Calculated properties

Ca₂SnPbAsP (P4mm), 1/1 SL / mBEEF / mean atomic volume 28 A^3/atom
CoIr₂PdSi₄ (Pm) / PBEsol / mean atomic volume 14 A^3/atom
Sc₄Au₂TlCd (P4/mmm), 2/2 SL / PBEsol / mean atomic volume 20 A^3/atom
Mg₂RuIrZn₂ (Amm2), 1/1 SL / PBEsol / mean atomic volume 15 A^3/atom